Computed values

formula, space group, theory, calculated smallest valence-to-conduction band gap at the same k-point [eV]
Ruddlesden-Popper barium orthostannate, "I4/mmm, #139", DFT-PBEsol, 3.127